Formula  Space group  Case  Method  Remark  Result
melt-quenched amorphous InGaZnO<sub>4</sub> (quench rate 270 K/ps)  -  O atom (bonded to 1 Ga and 3 Zn; 2.96 Å from the defect) at interstitial H (charge -1; as H on metal; nearest metals Zn at 1.6 Å, Ga at 2.4 Å, Ga at 2.6 Å, Zn at 3.3 Å and Zn at 3.4 Å)  r²SCAN  not checked against measurements; a learned potential made the glass; usually not the lowest form at this charge; includes a lasting rearrangement of the glass; without the cell's charged background, about 0.2 eV higher per unit of positive charge; with the core hole its sign may differ  initial-state ΔBE(O 1s) vs. the O mean in the defect-free film -0.01 eV; initial-state oxygen 1s core-electron binding energy minus that of the same atom without the defect -0.24 eV
aluminium  Fm-3m, #225  randomly placed interstitial N atoms, 2.9 per 100 lattice sites  GGA-PBEsol  -  RMS atomic displacement from lattice sites 0.05 Å; largest principal strain against the perfect crystal at equal volume (in any cell, uncertain by up to 2 points) 0.4 %; average CN (interstitial–Al) 4